Computed values

compound	space group	case	functional	result
MgIn2S4	I-42m, #121	Zn_In	r2SCAN, against HSE06's band edges	energy of the defect's acceptor level (E_VBM = 0) 1.04 eV; depth of the defect's deepest level from the nearer band edge 1.04 eV; acceptor-related emission peak energy 0.98 eV; classical barrier for nonradiative carrier capture 0.32 eV
W4Mo4Re3Si22	C2/m, #12	H_i	DFT-r2SCAN	H binding energy (one added atom) -1.90 eV; effective volume of one added hydrogen atom 3.5 Å³; total magnetic moment of the cell with one extra H atom relative to the pristine cell 0.00 μ_B